First-principles data

## amorphous Ta2O5 with 4.7 OH per nm², reaction O-[C5H13O2Si]* + MoCl5 → O-MoCl4* + [C5H13O2Si]Cl at a full inhibitor layer of trimethoxy(propyl)silane (bound by Si(nPr)(OMe)3 + H* → SiC5H13O2* + CH4O; 1.6 per nm²), less one molecule per cell,, 1.27 nm² cell
r²SCAN+rVV10 results
remark: not checked against measurements; one patch of a glass that a learned potential made; other bonds change too; the slab has a lower form
reaction energy from the separated reactants to the adsorbed products: -0.97 eV
ΔE_rxn (separated reactants → separated products): -0.04 eV

## amorphous HfO2 film surface with an areal OH density of 6.7/nm², diethylzinc adsorbed on a full inhibitor layer of butanethiol (bound by BuSH + OH* → C4H9S* + H2O; 3.3 per nm²), A = 1.19 nm², P = 10 Pa
transition-state theory on ωB97M-V//r²SCAN+rVV10 results
remark: not checked against measurements; one patch of a glass that a learned potential made; with estimated vibrations
common logarithm of the fraction of sites occupied by the intact molecule at equilibrium at 250 °C, disregarding reactions: -6.6

## native oxide of molybdenum, modeled as amorphous MoO3 with 4.1 OH per nm², reaction O-[C3H9Si]* + MoCl5 → O-MoCl4* + [C3H9Si]Cl at a full inhibitor layer of (dimethylamino)trimethylsilane (bound by SiMe3(NMe2) + H* → SiC3H9* + C2H7N; 2.7 per nm²), less one molecule per cell,, A = 1.46 nm², P = 10 Pa
transition-state theory on optB88-vdW//r²SCAN+rVV10 results
remark: not checked against measurements; a product has no bond to the surface, and might desorb; a surface atom is drawn up, over an unknown barrier; its electronic state is in doubt; may be too low, as electrons probably enter the slab's coarsely sampled conduction band; one patch of a glass that a learned potential made; other bonds change too; with estimated vibrations
log10 of net reaction events per site per second at 250 °C, disregarding competing reactions: -16.9
log10 of net reaction events per site per second at 400 °C, disregarding competing reactions: -13.2
log10 of net reaction events per site per second at 550 °C, disregarding competing reactions: -10.8

## pristine Ru(0001), methanesulfonic acid adsorbed, A = 1.01 nm², P = 10 Pa
transition-state theory on r²SCAN+rVV10 results
remark: a lower, reacted state exists
common logarithm of the fraction of sites occupied by the intact molecule at equilibrium at 250 °C, disregarding reactions: -2.2

## amorphous Al2O3 film surface with an areal OH density of 7.2/nm², reaction [C6H5O3P]H* + MoCl5 → [C6H5O3P]MoCl4* + HCl at a full inhibitor layer of phenylphosphonic acid (bound by PhPO3H2 + OH* → PC6H6O3* + H2O; 3.6 per nm²), cell footprint 1.11 nm²
optB88-vdW//r²SCAN+rVV10 results
remark: not checked against measurements; a chelated product may be lower; one patch of a glass that a learned potential made; the slab has a lower form
ΔE_rxn (separated reactants → separated products): 0.45 eV

## OH-terminated wz-CoO(0001), 5.7 bridge-bonded OH per nm², a model for cobalt's native oxide, reaction O-H* + Ru(EtCp)2 → O-Ru(EtCp)* + EtCpH (Ru(EtCp)2 = bis(ethylcyclopentadienyl)ruthenium) at a full inhibitor layer of 3-hexyne (bound by hexyne + H* → C6H11*; 2.8 per nm²), less one molecule per cell,, cell footprint 1.40 nm²
rev-vdW-DF2//r²SCAN+rVV10 results
remark: not checked against measurements; this method nearly closes the oxide's gap
TS energy relative to separated reactants: 1.99 eV
activation energy from the adsorbed state: 2.80 eV
change in transition-state energy due to the inhibitor (inhibited − uninhibited, most favorable site on each): 0.95 eV
reaction energy from the separated reactants to the adsorbed products: 1.12 eV
ΔE_rxn (separated reactants → separated products): 1.31 eV

## clean TiC(100) surface, reaction RuCp2 → C10H9Ru* + H* (by C-H scission; RuCp2 = bis(cyclopentadienyl)ruthenium), A = 1.21 nm², P = 10 Pa
transition-state theory on optB88-vdW//r²SCAN+rVV10 results
remark: r2SCAN+rVV10 missed its lab check on sticking probabilities; the product can fall back, so it assumes a further step that takes 1 s
log10 of net reaction events per site per second at 150 °C, disregarding competing reactions: -2.5
log10 of net reaction events per site per second at 250 °C, disregarding competing reactions: -2.0
log10 of net reaction events per site per second at 350 °C, disregarding competing reactions: -2.8
log10 of net reaction events per site per second at 450 °C, disregarding competing reactions: -4.2

## clean TiN(100) surface, reaction C2H5S* → C2H4 + SH* at a full inhibitor layer of diethyl disulfide (bound by Et2S2 → 2 C2H5S*; 2.8 per nm²), cell footprint 1.78 nm²
r²SCAN+rVV10 results
remark: this method missed its lab check on layers' densities and losses; a lower path may exist
activation energy Ea: 2.13 eV